r2SCAN+rVV10 run on a-GeS2, reaction S-S + HCl → S-Cl + H-S of one molecule with one S-S bond, at one 2.06 Å bond picked as typical, with the attacked S bonded to 1 S and 1 Ge, and the leaving S to 1 S and 1 Ge at an angle of 100° to the bond, in the product (remark: a learned potential made the glass; the molecule splits at another bond first) finished: Bader charge of the attacked S = -0.09 e, Bader charge of the leaving S = -0.37 e, Bader charge of the molecule's Cl = -0.28 e, Bader charge of the transferred H = 0.05 e